{"formula": "ordered PbHf₀.₅Ti₀.₅O₃", "sg": "Pmm2, No. 25", "case": "+1% uniaxial strain along [010]", "xc": "SevenNet-l3i5 (machine-learned potential)", "total energy per atom referenced to zero strain [meV atom⁻¹]": 0.741, "tension-positive uniaxial stress [GPa]": 1.717}
{"formula": "HfZrTiN₃", "sg": "P3m1, No. 156", "case": "+1% biaxial strain in the (0001) plane", "xc": "vdW-DF-C09", "electronic DOS in a window of about ±0.2 eV centered on the Fermi energy [states/eV per atom]": 0.337}
{"formula": "YCu₄Al₈", "sg": "I4/mmm, No. 139", "case": "+1.5% biaxial strain in the (001) plane", "xc": "DFT-PBEsol", "out-of-plane strain normal to (001) [%]": -0.773}
{"formula": "PbSnO₂", "sg": "P4mm, No. 99", "case": "-2% uniaxial strain along [001]", "xc": "PBE+D3(BJ)", "lowest ω_opt(Γ) (< 0 if imaginary) [cm⁻¹]": 98.19}
{"formula": "Ti4CN3", "sg": "Pmmm", "case": "at 3 GPa", "xc": "DFT-PBEsol", "calculated Eg [eV]": 0.0}
{"formula": "ordered Si₀.₅Ge₀.₂₅Sn₀.₂₅", "sg": "Pmma, No. 51", "case": "+0.8% uniaxial strain along [100]", "xc": "GFN1-xTB (tight binding)", "total energy per atom referenced to zero strain [meV atom⁻¹]": 0.281, "tension-positive uniaxial stress [GPa]": 0.617}
{"formula": "Cd₂ZnTe₃", "sg": "Imm2, No. 44", "xc": "MACE-MPA-0 (machine-learned potential)", "mean atomic volume [Å³ per atom]": 34}
{"formula": "AlSn", "sg": "P6̄m2, No. 187", "xc": "DFT (LDA)", "calculated Eg [eV]": 0.0}